DFT results

compound & symmetry & system & theory & remark & result \\
\hline
amorphous InGaZnO4 & - & Ga atom (bonded to 4 O and 1 H; to 4 O without the defect; 1.86 Å from the defect) at an O vacancy holding one H (charge +1; as H on metal; the missing O was bonded to 1 Ga and 2 Zn; nearest metals Zn at 1.9 Å, Zn at 2.1 Å, Ga at 2.1 Å, Zn at 2.8 Å and In at 3.3 Å) & HSE06 on r2SCAN geometries & such values missed their lab check; a learned potential made the glass; includes a lasting rearrangement of the glass & C_Q(⁷¹Ga) -17.5 MHz \\
monoclinic ZrO2 & P21/c & Si on Zr's site next to Ti on Zr's site, charge 0, C1 symmetry, local vibrational mode: the 2nd highest of 3, mainly a stretch of O-Si & DFT-r2SCAN & its lab check passed, but had no case like this; the structure may be metastable in r2SCAN & harmonic frequency ω 879 cm-1; harmonic frequency with the defect's ²⁸Si replaced by ³⁰Si 874 cm-1; harmonic LVM frequency with one ¹⁶O located 1.66 Å from the defect Si replaced by ¹⁸O 861 cm-1 \\
clean Si(111)-2×2 with adatoms & - & band of the antisymmetric P-H stretch of PH2 bonded to Si (one mode per cell) at the reacting site after the step PH3(g) → PH2* + H* (at an adatom and the nearest rest atom (bare Si and bare Si)), 1.5 nm² cell & DFT-PBEsol & the product may have lower forms & avg. bond length (stretching bonds) 1.438 Å \\
the third transition state in the aqueous cleavage of the Si-O bond of Si(OSiH3)2F-OSiH3 (a cluster model of SiO2) by water (helped by NH4⁺) & - & 3 further explicit waters, etchant at 1 mol/L, associative path; at this point: H transfer & B3LYP-D4/C-PCM & - & d(Si–O) for the bond to the leaving group 1.850 Å; imaginary-mode frequency ν_i (magnitude) 518 cm-1 \\
amorphous In-Ga oxide (In:Ga = 1:2) & - & Ga atom (bonded to 5 O; to 4 O without the defect; 3.82 Å from the defect) at interstitial H (charge -1; as a hydroxyl; nearest metals Ga at 2.4 Å, In at 2.5 Å, In at 2.8 Å, Ga at 2.9 Å and Ga at 3.0 Å) & DFT-r2SCAN & not checked against measurements; a learned potential made the glass; it may ionize in a larger cell; metals trap two of the electrons, and in HSE06 such forms are almost never as stable as charge +1; without the cell's charged background, about 0.2 eV higher per unit of positive charge; with the core hole its sign may differ & initial-state Ga 1s binding energy relative to the average for gallium in the defect-free film -0.05 eV; initial-state contribution to the Ga 1s binding energy shift, referenced to the same atom with no defect present 0.01 eV \\
tetragonal (P42/nmc) Hf0.5Zr0.5O2 with Y on 6.25% of the cation sites and compensating vacancies on 1.56% of the O sites & - & clamped to the polar phase's (111) plane at -3% biaxial strain, in its own lowest orientation, one quasi-random Hf15Zr15Y2O63 cell & r2SCAN+rVV10 & this method missed its lab check; the tetragonal cell is distorted, and is tetragonal only on average & mean strain-clamped static permittivity, electronic plus ionic 20.7; clamped static out-of-plane κ for a fourfold axis about 55° to the film normal 18.0; smallest principal value of ε_r^S (static) 15.9; intermediate principal value of the clamped static dielectric tensor 20.1; highest principal static k value at fixed strain 25.9 \\
a-Si3N4 with an areal density of 4.3 per nm² for NH2 and 4.3 per nm² for NH & - & MoO2Cl2 adsorbed on a full inhibitor layer of 1,2-ethanedithiol (bound by ethanedithiol + NH2* → C2H5S2* + NH3; 3.4 per nm²), less one molecule per cell,, 1.16 nm² supercell & transition-state theory on r2SCAN+rVV10 & not checked against measurements; one patch of a glass that a learned potential made; the reference layer relaxed to a lower form; the slab has a lower form; with estimated vibrations & activation energy for molecular desorption from the Arrhenius equation at 400 °C 0.81 eV; log₁₀ of the Arrhenius prefactor for desorption of the intact molecule, in s⁻¹, at 400 °C 18.8; log10 of the first-order rate constant for molecular desorption in s⁻¹ at 250 °C 10.9; log10 of the first-order rate constant for molecular desorption in s⁻¹ at 400 °C 12.7 \\
F-loss channel forming SnFCl⁻ in DEA to gaseous SnF2Cl & - & - & CCSD(T)//ωB97X-D3(BJ) & not checked against measurements & thermochemical threshold at 0 K 1.40 eV \\
a-TiO2 with an OH site density of 4.1 sites/nm² & - & reaction [C4H12NSi]* + Ru(tmm)(CO)3 → [C4H12NSi]Ru(tmm)(CO)2* + CO (Ru(tmm)(CO)3 = tricarbonyl(trimethylenemethane)ruthenium) at a full inhibitor layer of bis(dimethylamino)dimethylsilane (bound by SiMe2(NMe2)2 + H* → SiC4H12N* + C2H7N; 2.0 per nm²), 1.46 nm² supercell & r2SCAN+rVV10 & not checked against measurements; an unconfirmed saddle; one patch of a glass that a learned potential made & apparent barrier (transition state vs. separated reactants) 1.30 eV; transition-state energy relative to the adsorbed state 1.92 eV \\
fcc Cu(111) / Si-terminated fluorite CoSi2(111) junction & - & layers bottom-up, 9:4 surface cells, max. strain 0.5%, close-packed directions parallel & DFT-r2SCAN & an idealized interface & areal Bader charge density of the bottom Cu -0.5 e/nm²; net Bader charge per area of the upper CoSi2 0.5 e/nm² \\
O vacancy near the interface of amorphous HfO2 on monolayer MoS2 & - & at a depth of 3.1 Å in amorphous HfO2 from interface 1, 3-fold coordinated by Hf & HSE06+D3(BJ) & one site in one model; one charge is only metastable; a lower structure may be missing; this method missed its lab check & CTL (+2/+1) referenced to the VBM of single-layer MoS2 2.13 eV; transition level below conduction band of monolayer MoS2 (+2/+1) -0.01 eV; (+2/+1) charge transition level above the VBM of amorphous HfO2 2.97 eV; E_c − E(+2/+1), amorphous HfO2 2.58 eV \\
bond scission in a free Si(OH)2 molecule to form Si(OH) and OH & - & - & ωB97M-V//ωB97X-D3(BJ) & not checked against measurements & BDE(0 K) 5.42 eV \\